DFT results

At the DFT-PBEsol level, HfTi3Si2Ge2 (space group Pm) shows an atomic volume of 15.6 Å3/atom.

According to DFT-PBEsol, Sn2GePb5 (space group Pmm2) has an atomic volume of 36.7 Å3/atom.